Simulation summary

According to SevenNet-0 (machine-learned potential), AuBaLaTe<sub>3</sub> [Cmcm] has a polycrystalline shear modulus in the Voigt-Reuss-Hill approximation of 8.71 GPa, a VRH-averaged elastic modulus E of 23.68 GPa, a VRH Poisson's ratio of 0.359, a longitudinal wave speed c<sub>L</sub> in a polycrystal of 2.419 km s⁻¹, a polycrystalline transverse sound velocity of 1.135 km s⁻¹ and a Θ<sub>D</sub> (elastic) of 116.3 K.